Computed values

| Crystal | Symmetry | System | Theory | Remark | Result |
|---|---|---|---|---|---|
| OsS2 (osmium sulfide) | Pnnm | at the lattice parameters of FeS2 | PBE0 | - | calculated direct band gap 2.810 eV |
| tetragonal SnCsBr3 | - | (001) biaxial strain, ε∥ = +3%, ε⊥ = 0 | M06-2X | - | calculated direct band gap 3.493 eV |
| GeSb6S10 | R-3m | (0001) biaxial strain, ε = +3% | rev-vdW-DF2 | doubtful: the gap is so narrow that the bands may be crossed or inverted | calculated direct band gap 0.185 eV |
| Cs2Pt4SeS5 | Cm | - | r²SCANh | - | calculated direct band gap 2.066 eV |
| C14H10Br2 | P21/c | pressurized to 1.5 GPa | rVV10 | - | calculated direct band gap 3.117 eV |
| Bi2Sr3Se4Te2 | R-3m | - | rVV10 | - | calculated direct band gap 0.652 eV |
| SnGeSi6 | I-4 | (100) biaxial strain, ε = +1.2% | HSE | - | calculated direct band gap 1.103 eV; hole effective mass mh* harmonically averaged over directions 0.189 mₑ; energy relative to the unstrained structure 3.064 meV per atom; half-trace of the in-plane stress tensor (compression negative) 1.856 GPa |
| AgYTeSe | P2/m | - | LDA | - | calculated direct band gap 0.594 eV |
| CuAuAl2Se4 (copper gold aluminum selenide) | I-4 | pressurized to 4 GPa | HSE | - | calculated direct band gap 2.003 eV |
| C10H4Cl2N4S4 | P21/c | - | B3PW91 | - | calculated direct band gap 2.663 eV |
| Pb4GeTe5 | R-3m | - | HSE | - | calculated direct band gap 1.022 eV |
| Cs2AuBi | Cmcm | +3% biaxial strain in the (100) plane | M11 | - | calculated direct band gap 4.850 eV |